Simulation summary

Q: What does DFT-PBEsol give for Au2InSn in #6?
A: The volume is 20.9 Å³ per atom.